Computed values

Q: What does r²SCAN+rVV10 with HSE06 band edges give for chlorine substituting for selenium in triclinic InSe₃ (P1) (site 1a at 0.56 0.9 0.86)?
A: The E(-/+) - E_VBM is 0.97 eV and the E_CBM - E(-/+) is 0.44 eV.

Task: estimate the DFT-r2SCAN result for the (001) surface of La9Ru4In5 (I4/mmm) (ending in 4 La over LaRu4In5).
Answer: E_surf 0.86 J/m²

Task: estimate the r²SCAN with HSE06 band edges result for a missing tantalum atom in hexagonal LiO₂Ta (P6₃/mmc) (in the growth that favours it most).
Answer: formation energy at the VBM for charge state +1 2.22 eV, formation energy at the VBM for charge state 0 2.53 eV, formation energy at the VBM for charge state -1 3.17 eV, formation energy at the VBM for charge state -2 4.28 eV and formation energy at the VBM for charge state -3 6.34 eV

Q: What does r²SCAN+rVV10 give for the (112̄) face of monoclinic NiPS₃ (C2/m) (S-terminated, with S, Ni, P and S beneath)?
A: The local magnetic moment of the topmost Ni atoms is 0.03 μ_B.